Calculated properties

We ran B3LYP-D4/C-PCM on the second transition state in the aqueous cleavage of the Ge-O bond of Ge(OH)3-OGe(OH)3 (a cluster model of GeO2) by HO2⁻ (keeping its O-O bond) (3 further explicit waters, etchant at 1 mol/L, associative path; at this point: Ge-O breaks) and found that its Ge-O distance (bond to the leaving group) is 2.630 Å and its magnitude of the imaginary frequency is 63 cm-1. When gaseous Ge(OH) (name: hydroxogermanium) is calculated with ωB97X-D3(BJ), the Ge-O distance is 1.786 Å. We ran B3LYP-D4/C-PCM on TS3 for Ge–O bond cleavage in GeCl(OH)₂-OGeH₃ (GeO₂ cluster model) by aqueous HF₂⁻ (3 further explicit waters, etchant at 1 mol/L, associative path; at this point: Ge-O breaks) and found that its Ge-O distance (bond to the leaving group) is 2.845 Å and its magnitude of the imaginary frequency is 58 cm-1. When the second intermediate in the aqueous cleavage of the Ge-O bond of Ge(OH)2F-OSiH3 (a cluster model of SiGe's oxide) by acid hydrolysis with H3O⁺ (3 further explicit waters, etchant at 1 mol/L, associative path; at this point: adduct) is calculated with B3LYP-D4/C-PCM, the Ge-O distance (bond to the leaving group) is 2.037 Å. When the second intermediate in the aqueous cleavage of the Ge-O bond of Ge(OH)3-OSiH3 (a cluster model of SiGe's oxide) by HCl (3 further explicit waters, etchant at 1 mol/L, its parts already together, associative path; at this point: adduct) is calculated with B3LYP-D4/C-PCM, the Ge-O distance (bond to the leaving group) is 2.029 Å, the Ge-Cl distance (new bond) is 2.296 Å and the angle between the new bond and the bond to the leaving group is 179 degrees. We ran B3LYP-D4/C-PCM on the initial intermediate in aqueous-phase Ge–O bond breaking by HF in the GeCl₂(OH)–OGeH₃ cluster model of GeO₂ (3 further explicit waters, etchant at 1 mol/L, associative path; at this point: adduct) and found that its Ge-O distance (bond to the leaving group) is 1.791 Å, its Ge-F distance (new bond) is 1.858 Å and its angle between the new bond and the bond to the leaving group is 90 degrees. We ran B3LYP-D4/C-PCM on intermediate 1 in the scission of the Ge-O bond of SiGe (cluster model GeH₂(SiH₃)-OH) by the HF₂⁻ anion in an aqueous medium (3 further explicit waters, etchant at 1 mol/L, associative path; at this point: adduct) and found that its Ge-O distance (bond to the leaving group) is 2.082 Å, its Ge-F distance (new bond) is 2.033 Å and its angle between the new bond and the bond to the leaving group is 175 degrees. We ran B3LYP-D4/C-PCM on the first transition state in the aqueous cleavage of the Ge-O bond of Ge(OH)2F-OGe(OH)3 (a cluster model of GeO2) by acid hydrolysis with H3O⁺ (3 further explicit waters, etchant at 1 mol/L, associative path; at this point: Ge-O forms) and found that its Ge-O distance (bond to the leaving group) is 1.761 Å, its magnitude of the imaginary frequency is 92 cm-1, its Ge-O distance (forming bond) is 2.838 Å and its angle between the forming bond and the bond to the leaving group is 80 degrees. When the third intermediate in the aqueous cleavage of the Ge-O bond of Ge(OH)3-OGe(OH)3 (a cluster model of GeO2) by acid hydrolysis with H3O⁺ (3 further explicit waters, etchant at 1 mol/L, associative path; at this point: adduct) is calculated with B3LYP-D4/C-PCM, the Ge-O distance (bond to the leaving group) is 2.111 Å. When the third transition state in the aqueous cleavage of the Ge-O bond of GeCl2(OH)-OGeH3 (a cluster model of GeO2) by acid hydrolysis with H3O⁺ (3 further explicit waters, etchant at 1 mol/L, associative path; at this point: H transfer) is calculated with B3LYP-D4/C-PCM, the Ge-O distance (bond to the leaving group) is 1.968 Å and the magnitude of the imaginary frequency is 496 cm-1. When the second intermediate in the aqueous cleavage of the Ge-O bond of GeF3-OSiH3 (a cluster model of SiGe's oxide) by F⁻ (3 further explicit waters, etchant at 1 mol/L, associative path; at this point: adduct) is calculated with B3LYP-D4/C-PCM, the Ge-O distance (bond to the leaving group) is 1.846 Å. When the third transition state in the aqueous cleavage of the Ge-O bond of Ge(OH)2F-OSiH3 (a cluster model of SiGe's oxide) by HF (3 further explicit waters, etchant at 1 mol/L, associative path; at this point: 2 H transfers) is calculated with B3LYP-D4/C-PCM, the Ge-O distance (bond to the leaving group) is 1.880 Å and the magnitude of the imaginary frequency is 415 cm-1. When gaseous Ge(OEt) (name: ethoxogermanium) is calculated with ωB97X-D3(BJ), the Ge-O distance is 1.773 Å. When the third intermediate in the aqueous cleavage of the Ge-O bond of GeF3-OSiH3 (a cluster model of SiGe's oxide) by water (3 further explicit waters, in pure water, associative path; at this point: adduct) is calculated with B3LYP-D4/C-PCM, the Ge-O distance (bond to the leaving group) is 2.031 Å. We ran B3LYP-D4/C-PCM on the second intermediate in the aqueous cleavage of the Ge-O bond of Ge(OH)3-OSiH3 (a cluster model of SiGe's oxide) by HF2⁻ with NH4⁺ (3 further explicit waters, etchant at 1 mol/L, its parts already together, associative path; at this point: adduct) and found that its Ge-O distance (bond to the leaving group) is 2.095 Å, its Ge-F distance (new bond) is 1.828 Å and its angle between the new bond and the bond to the leaving group is 175 degrees. When aqueous Ge(OH)3-OSi(OH)3 (before any attack on the bond shown by the dash) is calculated with B3LYP-D4/C-PCM, the Ge-O distance (bond to the leaving group) is 1.778 Å. When the fourth intermediate in the aqueous cleavage of the Ge-O bond of GeF3-OSiH3 (a cluster model of SiGe's oxide) by HCl (3 further explicit waters, etchant at 1 mol/L, its parts already together, associative path; at this point: adduct) is calculated with B3LYP-D4/C-PCM, the Ge-O distance (bond to the leaving group) is 2.087 Å, the Ge-Cl distance (new bond) is 2.243 Å and the angle between the new bond and the bond to the leaving group is 175 degrees. We ran B3LYP-D4/C-PCM on the second intermediate in the aqueous cleavage of the Ge-O bond of Ge(OH)3-OGe(OH)3 (a cluster model of GeO2) by HF (3 further explicit waters, etchant at 1 mol/L, associative path; at this point: adduct) and found that its Ge-O distance (bond to the leaving group) is 2.013 Å, its Ge-F distance (new bond) is 1.830 Å and its angle between the new bond and the bond to the leaving group is 178 degrees. When the second transition state for cleavage of the Ge–O bond in the GeO₂ cluster model Ge(OH)₃-OGe(OH)₃ by OH⁻ in water (3 further explicit waters, etchant at 1 mol/L, associative path; at this point: Ge-O breaks) is calculated with B3LYP-D4/C-PCM, the Ge-O distance (bond to the leaving group) is 2.489 Å and the magnitude of the imaginary frequency is 96 cm-1. We ran B3LYP-D4/C-PCM on the GeO₂ model cluster Ge(OH)₃-OGe(OH)₃ at the second intermediate of its germanium–oxygen bond cleavage by HBr in aqueous medium (3 further explicit waters, etchant at 1 mol/L, its parts already together, associative path; at this point: adduct) and found that its Ge-O distance (bond to the leaving group) is 1.961 Å, its Ge-Br distance (new bond) is 2.521 Å and its angle between the new bond and the bond to the leaving group is 178 degrees. When gaseous GeOBr⁺ (singlet, rearranged, cation of: bromooxogermanium) is calculated with ωB97X-D3(BJ), the Ge-O distance is 1.762 Å, the Ge-Br distance is 2.553 Å and the Br-Ge-O angle is 47 degrees. We ran B3LYP-D4/C-PCM on the GeO₂ model cluster Ge(OH)₂F-OGe(OH)₃ at the second intermediate of its germanium–oxygen bond cleavage by H₃PO₄ in aqueous medium (3 further explicit waters, etchant at 1 mol/L, associative path; at this point: adduct) and found that its Ge-O distance (bond to the leaving group) is 2.052 Å. When the third transition state in the aqueous cleavage of the Ge-O bond of GeCl(OH)2-OGeH3 (a cluster model of GeO2) by F⁻ (3 further explicit waters, etchant at 1 mol/L, associative path; at this point: 2 H transfers) is calculated with B3LYP-D4/C-PCM, the Ge-O distance (bond to the leaving group) is 1.891 Å and the magnitude of the imaginary frequency is 285 cm-1. When the transition state of the first step in aqueous-phase Ge-O cleavage of the GeO₂ model compound Ge(OH)F₂-OGe(OH)₃ by H2O (3 further explicit waters, in pure water, associative path; at this point: Ge-O forms) is calculated with B3LYP-D4/C-PCM, the Ge-O distance (bond to the leaving group) is 1.738 Å, the magnitude of the imaginary frequency is 54 cm-1, the Ge-O distance (forming bond) is 3.072 Å and the angle between the forming bond and the bond to the leaving group is 83 degrees. When the first transition state in the aqueous cleavage of the Ge-O bond of Ge(OH)3-OSiH3 (a cluster model of SiGe's oxide) by H2PO4⁻ (3 further explicit waters, etchant at 1 mol/L, associative path; at this point: Ge-O forms) is calculated with B3LYP-D4/C-PCM, the Ge-O distance (bond to the leaving group) is 1.794 Å, the magnitude of the imaginary frequency is 87 cm-1, the Ge-O distance (forming bond) is 2.459 Å and the angle between the forming bond and the bond to the leaving group is 171 degrees. We ran B3LYP-D4/C-PCM on the first transition state in the aqueous cleavage of the Ge-O bond of Ge(OH)2F-OSiH3 (a cluster model of SiGe's oxide) by H3PO4 (3 further explicit waters, etchant at 1 mol/L, associative path; at this point: Ge-O forms) and found that its Ge-O distance (bond to the leaving group) is 1.764 Å, its magnitude of the imaginary frequency is 52 cm-1, its Ge-O distance (forming bond) is 2.634 Å and its angle between the forming bond and the bond to the leaving group is 80 degrees. When the third transition state in the aqueous cleavage of the Ge-O bond of Ge(OH)F2-OGe(OH)3 (a cluster model of GeO2) by water (3 further explicit waters, in pure water, associative path; at this point: H transfer) is calculated with B3LYP-D4/C-PCM, the Ge-O distance (bond to the leaving group) is 1.856 Å and the magnitude of the imaginary frequency is 530 cm-1. We ran B3LYP-D4/C-PCM on the Ge(OH)F₂-OGe(OH)₃ cluster model of GeO₂ at the first transition state of germanium–oxygen bond scission by HF₂⁻ in water (3 further explicit waters, etchant at 1 mol/L, associative path; at this point: Ge-F forms and H transfer) and found that its Ge-O distance (bond to the leaving group) is 1.747 Å, its magnitude of the imaginary frequency is 56 cm-1, its Ge-F distance (forming bond) is 2.945 Å and its angle between the forming bond and the bond to the leaving group is 77 degrees. When the intermediate in the aqueous cleavage of the Ge-O bond of GeH2(GeH3)-OH (a cluster model of germanium) by HF (3 further explicit waters, etchant at 1 mol/L, associative path; at this point: adduct) is calculated with B3LYP-D4/C-PCM, the Ge-O distance (bond to the leaving group) is 2.428 Å, the Ge-F distance (new bond) is 1.902 Å and the angle between the new bond and the bond to the leaving group is 174 degrees. We ran B3LYP-D4/C-PCM on the intermediate in the aqueous cleavage of the Ge-O bond of Ge(OH)3-OSiH3 (a cluster model of SiGe's oxide) by H2PO4⁻ (3 further explicit waters, etchant at 1 mol/L, associative path; at this point: adduct) and found that its Ge-O distance (bond to the leaving group) is 1.874 Å. We ran B3LYP-D4/C-PCM on the fourth intermediate in the aqueous cleavage of the Ge-O bond of GeF3-OGe(OH)3 (a cluster model of GeO2) by HCl (3 further explicit waters, etchant at 1 mol/L, its parts already together, associative path; at this point: adduct) and found that its Ge-O distance (bond to the leaving group) is 2.065 Å, its Ge-Cl distance (new bond) is 2.257 Å and its angle between the new bond and the bond to the leaving group is 178 degrees. When the third TS of the aqueous GeCl₃-OGeH₃ + HCl reaction (Ge-O bond-breaking pathway, cluster model of GeO₂) (3 further explicit waters, etchant at 1 mol/L, its parts already together, associative path; at this point: Ge-O breaks) is calculated with B3LYP-D4/C-PCM, the Ge-O distance (bond to the leaving group) is 2.805 Å and the magnitude of the imaginary frequency is 32 cm-1.